DFT results

ordered In0.2Ga0.8Sb [R3m] (-1.5% uniaxial strain along [0001]) was studied in PET-OMat-S (machine-learned potential), where its strain energy Es equals 1.736 meV/atom and its stress along the uniaxial loading direction (positive for tension) equals -1.178 GPa.

Within r2SCAN, TiV4Si3 [I4/mcm] (+3% biaxial strain in the (001) plane) is found to have a strain energy Es of 29.69 meV/atom and an average of the two in-plane principal stresses (tension taken as positive) of 11.66 GPa.

trigonal Se (+2% uniaxial strain along [11-20], other dimensions held) was studied in r²SCAN+D3(BJ), where its strain energy Es equals 0.484 meV/atom and its stress along the uniaxial loading direction (positive for tension) equals 0.368 GPa.

Within PET-MAD-S 1.6 (machine-learned potential), Y3Si6N11 [P4bm] (-0.75% biaxial strain in the (110) plane) is found to have a strain energy Es of 1.541 meV/atom and an average of the two in-plane principal stresses (tension taken as positive) of -2.781 GPa.

Hf2TiSiO8 [I-4m2] (+2.4% uniaxial strain along [110], other dimensions held) was studied in PBEsol, where its strain energy Es equals 5.619 meV/atom and its stress along the uniaxial loading direction (positive for tension) equals 6.504 GPa.

ordered Ge0.375Si0.625 [Pmm2] (+4.5% biaxial strain in the (001) plane, other dimensions held) was studied in GFN1-xTB (tight binding), where its strain energy Es equals 42.68 meV/atom and its average of the two in-plane principal stresses (tension taken as positive) equals 5.696 GPa.

Sr2RuNbO6 [P4/mmm] (-1% uniaxial strain along [001]) was studied in SevenNet-0 (machine-learned potential), where its strain energy Es equals 0.789 meV/atom and its stress along the uniaxial loading direction (positive for tension) equals -1.906 GPa.

Within EAM (force field), Fe3Co4Ni5 [Pmm2] (+3.6% shear strain between [001] and [010]) is found to have a strain energy Es of 4.848 meV/atom and a shear stress σs of 3.886 GPa.